Task: estimate the PBE result for intermetallic NbWAl10 (P312, no. 149) (+1.5% biaxial strain in the (0001) plane).
Answer: lattice constant a 5.031 Å, lattice constant c 8.905 Å, density 4.650 g/cm³, mean distance to the nearest neighbour 2.772 Å, shortest distance from Nb to its first shell of neighbours 2.805 Å and longest distance from Nb to its first shell of neighbours 2.904 Å

Q: What does PBE give for HfNbTiO6 (hafnium niobium titanium oxide) (Imm2, no. 44)?
A: The lattice constant a is 3.539 Å, the lattice constant b is 4.979 Å, the lattice constant c is 10.55 Å, the density is 7.418 g/cm³ and the mean distance to the nearest neighbour is 2.127 Å.

Q: What does PBEsol give for La2AuGe3Si3 (Amm2, no. 38) (at 1 GPa)?
A: The lattice constant a is 4.149 Å, the lattice constant b is 4.036 Å, the lattice constant c is 22.33 Å, the density is 6.900 g/cm³ and the mean distance to the nearest neighbour is 2.571 Å.

Q: What does PBE+D3(BJ) give for Sn2SSe3 (P3m1, no. 156) (at 3 GPa)?
A: The lattice constant a is 3.753 Å, the lattice constant c is 11.28 Å, the density is 6.112 g/cm³, the mean distance to the nearest neighbour is 2.662 Å, the shortest distance from Sn to its first shell of neighbours is 2.603 Å and the longest distance from Sn to its first shell of neighbours is 2.697 Å.

Task: estimate the PBEsol result for Si5C3Ge2 (P3m1, no. 156).
Answer: lattice constant a 3.063 Å, lattice constant c 16.69 Å, density 3.940 g/cm³ and mean distance to the nearest neighbour 2.091 Å

Task: estimate the r²SCAN result for Ge2Si (I-4m2, no. 119) (+1% biaxial strain in the (110) plane).
Answer: lattice constant a 3.960 Å, lattice constant c 16.88 Å, density 4.349 g/cm³, mean distance to the nearest neighbour 2.422 Å, shortest distance from Ge to its first shell of neighbours 2.415 Å and longest distance from Ge to its first shell of neighbours 2.453 Å

Q: What does r²SCAN give for AlBAsSb (R3m, no. 160) (+0.75% biaxial strain in the (0001) plane)?
A: The lattice constant a is 3.899 Å, the lattice constant c is 19.60 Å, the density is 4.525 g/cm³, the mean distance to the nearest neighbour is 2.335 Å, the shortest distance from B to its first shell of neighbours is 2.277 Å and the longest distance from B to its first shell of neighbours is 2.335 Å.

Task: estimate the r²SCAN result for In2GaAlP4 (indium gallium aluminum phosphide) (R3m, no. 160) (at 2 GPa).
Answer: lattice constant a 3.983 Å, lattice constant c 39.16 Å, density 4.168 g/cm³, mean distance to the nearest neighbour 2.404 Å, shortest distance from Al to its first shell of neighbours 2.350 Å and longest distance from Al to its first shell of neighbours 2.405 Å